Formula	Space group	System	Functional	Remark	Result
monoclinic HfO2	P21/c	Y on Hf's site, charge +1, spin 1, about C1 symmetry, nucleus: O with 3 Hf at 2.05 to 2.16 Å, 2.67 Å from the atom with the most spin	DD-PBE0 on HSE06 geometries	a lower, rearranged state exists	isotropic ¹⁷O hyperfine constant A<sub>iso</sub> -4.47 MHz; anisotropic ¹⁷O hyperfine coupling constant b (A∥ = a + 2b) -4.80 MHz; nuclear quadrupole coupling constant of ¹⁷O 0.92 MHz; atomic spin population (Voronoi partitioning) 0.060 electrons
m-zirconium oxide	-	O–O defect pair (O<sub>i</sub>–O<sub>i</sub>), charge +1, spin 1/2, about C1 symmetry, nucleus: O with 1 O at 1.36 Å and 3 Zr at 2.20 to 2.39 Å, 1.36 Å from the atom with the most spin	PBEsol on HSE06 geometries	-	isotropic ¹⁷O hyperfine constant A<sub>iso</sub> -9.20 MHz; anisotropic ¹⁷O hyperfine coupling constant b (A∥ = a + 2b) -29.4 MHz; nuclear quadrupole coupling constant of ¹⁷O -14.2 MHz; atomic spin population (Voronoi partitioning) 0.161 electrons
4H-carborundum	-	O–O defect pair (O<sub>i</sub>–O<sub>i</sub>), 4H polytype, charge +1, spin 1/2, about Cs symmetry, nucleus: O with 1 C at 1.42 Å and 1 Si at 1.58 Å, part of the defect, 2.27 Å from the atom with the most spin	r2SCAN on HSE06 geometries	this charge is never the stable one; in a test radical the isotropic part was over 25% off the all-electron value	isotropic ¹⁷O hyperfine constant A<sub>iso</sub> -59.3 MHz; anisotropic ¹⁷O hyperfine coupling constant b (A∥ = a + 2b) -5.06 MHz
cubic indium sesquioxide	-	vacancy–Mg defect pair (VIn–MgIn), charge 0, spin 1, on the In site with 6 O at a mean 2.18 Å and the In site with 6 O at a mean 2.19 Å, about C1 symmetry, nucleus: O with 3 In at 2.06 to 2.15 Å, 3.61 Å from the atom with the most spin	DD-PBE0 on HSE06 geometries	-	isotropic ¹⁷O hyperfine constant A<sub>iso</sub> -2.60 MHz; anisotropic ¹⁷O hyperfine coupling constant b (A∥ = a + 2b) -2.52 MHz; nuclear quadrupole coupling constant of ¹⁷O 5.86 MHz; atomic spin population (Voronoi partitioning) 0.026 electrons
alpha-aluminium oxide	R-3c	Cr replacing Al (CrAl), charge 0, spin 3/2, about C3 symmetry, nucleus: O with 3 Al at 1.84 to 1.96 Å and 1 Cr at 1.94 Å, 1.94 Å from the atom with the most spin, mean of 3 alike	DD-PBE0 on HSE06 geometries	-	isotropic ¹⁷O hyperfine constant A<sub>iso</sub> 2.12 MHz; anisotropic ¹⁷O hyperfine coupling constant b (A∥ = a + 2b) 1.45 MHz; nuclear quadrupole coupling constant of ¹⁷O 2.43 MHz; atomic spin population (Voronoi partitioning) 0.031 electrons
HfSiO4	I41/amd	vacancy of O, charge -3, spin 1/2, about Cs symmetry, nucleus: O with 1 Si at 1.62 Å and 2 Hf at 2.16 to 2.17 Å, 3.69 Å from the atom with the most spin, mean of 2 alike	r2SCAN on HSE06 geometries	the state is in doubt; in a test radical the isotropic part was over 25% off the all-electron value	isotropic ¹⁷O hyperfine constant A<sub>iso</sub> -20.0 MHz; anisotropic ¹⁷O hyperfine coupling constant b (A∥ = a + 2b) -2.75 MHz
α-quartz silicon dioxide	P3<sub>2</sub>21	H–H defect pair (H<sub>i</sub>–H<sub>i</sub>), charge -1, spin 1/2, about C2 symmetry, nucleus: O with 2 Si at 1.60 to 1.63 Å, 2.78 Å from the atom with the most spin, mean of 2 alike	r2SCAN on HSE06 geometries	this charge is never the stable one; in a test radical the isotropic part was over 25% off the all-electron value	isotropic ¹⁷O hyperfine constant A<sub>iso</sub> -2.87 MHz; anisotropic ¹⁷O hyperfine coupling constant b (A∥ = a + 2b) -1.42 MHz
beta-Ga2O3	C2/m	N on O's site next to a vacancy of O, charge +2, spin 1/2, on the O site with 4 Ga at a mean 2.01 Å and the O site with 3 Ga at a mean 1.87 Å, about C1 symmetry, nucleus: O with 3 Ga at 1.84 to 1.96 Å, 2.96 Å from the atom with the most spin	DD-PBE0 on HSE06 geometries	-	isotropic ¹⁷O hyperfine constant A<sub>iso</sub> -4.56 MHz; anisotropic ¹⁷O hyperfine coupling constant b (A∥ = a + 2b) -4.17 MHz; nuclear quadrupole coupling constant of ¹⁷O 6.14 MHz; atomic spin population (Voronoi partitioning) 0.023 electrons